Computed values

| compound | space group | case | theory | remark | CBM effective mass [mₑ] |
|---|---|---|---|---|---|
| C6H8N2O2 | P21/c | - | DFT (LDA) | doubtful: it relaxed to a cell whose proportions differ from the given one's by over 8% | 2.72 |
| As3N5 | C2/c | - | DFT-r2SCAN | - | 0.34 |
| Ba2SrLu4O9 | R32 | at 5 GPa | DFT-PBEsol | - | 0.47 |
| SnFBr | P21/m | - | DFT (LDA) | - | 0.29 |
| SrCd2Br6 | C2/m | - | GLLB-SC | - | 0.43 |
| Ag6AsPS6 | R3 | pressure: 0.5 GPa | vdW-DF2 | - | 0.52 |
| ordered Ge0.125Si0.875 | Cm | - | DFT-PBEsol | doubtful | 0.26 |
| MgSbTe2I | C2/m | - | PBEsol+D3 | doubtful | 0.26 |